Simulation summary

orthorhombic SrNbO3 [Imma] | MACE-MPA-0 (machine-learned potential) | energy relative to the Pm-3m structure -10.76 meV/atom
elemental bismuth-V | DFT-PBE (remark: doubtful) | energy relative to the Pm-3m structure 72.42 meV/atom